{"formula": "PtNi3Al4", "sg": "I4/mmm", "case": "neutral Al vacancy, 32-atom cell, from the pure elements", "xc": "PET-OMAD-S (machine-learned potential)", "formation enthalpy [eV]": 2.08}